First-principles data

[HSE06-D3(BJ)//r2SCAN+rVV10 with a CCSD(T) cluster correction] (111) face of silicon capped with fluorine atoms, reaction H2(g) + F* → H* + HF(g) (exchange with a surface group; the two bonds swap partners) at a surface Si atom, 1.15 nm² cell (remark: not checked against measurements): adsorption energy before reaction (negative if bound) = -0.04 eV, reaction energy (from the separated reactants to the separated products) = 0.82 eV, reaction energy (from the separated reactants to the adsorbed products, before desorption) = 0.66 eV, desorption energy of the gaseous product = 0.16 eV
[HSE06-D3(BJ)//r2SCAN+rVV10 with a ωB97M-V cluster correction] (101) face of α-cristobalite (SiO2) bearing 4.9 single silanols (≡Si–OH) per square nanometre, reaction O-H* + GeMe4 → O-GeMe3* + CH4 (first ligand exchange), 1.63 nm² cell (remark: not checked against measurements): adsorption energy before reaction (negative if bound) = -0.51 eV, reaction energy (from the separated reactants to the separated products) = -1.22 eV, reaction energy (from the separated reactants to the adsorbed products, before desorption) = -1.38 eV, desorption energy of the gaseous product = 0.16 eV